| formula | symmetry | case | functional | remark | result |
|---|---|---|---|---|---|
| Sn0.929S0.071O2 | P42/mnm | disordered solid solution | HSE06 | - | computed band gap in the presence of spin-orbit coupling 2.16 eV |
| Sr2Fe2OSe2F2 (0 0 1) | I4/mmm | terminated by a half layer of Se over Sr, from the bulk band edges | r²SCAN | - | E_vac − E_CBM 4.67 eV |
| YCoGa (0 0 1) | Pnma | terminated by Y over Ga | r²SCAN | - | m_loc of the uppermost Co sites 1.73 μ_B |
| monoclinic hafnia | P21/c | Y_Hf | r2SCAN with HSE06 band edges | - | unpaired-electron count n_unp at a net charge of +1 0.00; unpaired-electron count n_unp at a net charge of 0 1; unpaired-electron count n_unp at a net charge of -1 0.00 |
| wurtzite GaN | P63mc | Li on Ga's site next to Li on Ga's site | r²SCAN | - | E_bind for Li_Ga^{2-} + Li_Ga^{-} -> (Li_Ga-Li_Ga)^{3-} (positive means attraction) -0.38 eV |
| LaRu3Si2 | P6/mmm | (10-10) surface, ending in LaRu over Si | r²SCAN | - | work function Φ 3.47 eV |
| anti-bixbyite zinc nitride (1 1 0) | - | terminated by Zn over Zn2N, from the bulk band edges | HSE06 | - | IP 4.58 eV |
| PbIn2S4 | Pnma | (101) surface, ending in S over InS, S and PbS, from the bulk band edges | r²SCAN | - | E_vac − E_CBM 4.85 eV |
| CoNiSi4 | P4/mmm | dilute P solute | r²SCAN | it replaces Si; with a chemical potential of -0.32 eV for the replaced atom | ΔH_sol (elemental solute reference) 0.09 eV |
| Mg3Pd4In (0 0 1) | I4/mmm | terminated by a half layer of MgIn over 2 Pd | r²SCAN | - | displacement of surface magnesium atoms away from the middle of the slab -0.23 Å; displacement of surface indium atoms away from the middle of the slab -0.20 Å |
| MgGa2TeSe3 | P1 | (001) surface, ending in half a plane of Ga over Te, from the bulk band edges | r2SCAN+rVV10 | - | E_vac − E_CBM 3.50 eV |
| La2AgBiS5 | Pnma | (001) surface, ending in Ag over S, from the bulk band edges | r²SCAN | - | E_vac − E_CBM 3.70 eV |
| LaTaO4 (lanthanum tantalate) | C2/c | (1 1 -1) face, terminated by O over La | r²SCAN | - | directionally averaged tensile surface stress 0.6 N/m |
| CoB | Pnma | (100) surface, ending in Co over B | r²SCAN | - | directionally averaged tensile surface stress 2.0 N/m |
| Cu5Sn2S7 (0 0 1) | C2 | terminated by a half layer of Cu over S | r²SCAN | - | work function Φ 5.64 eV |
| Sr3AlP3 | Cmce | Li_Sr, site 8f at 0 0.17 0.15 | r2SCAN+rVV10 with HSE06 band edges | further charges may be stable | unpaired-electron count n_unp at a net charge of 0 1; unpaired-electron count n_unp at a net charge of -1 0.00 |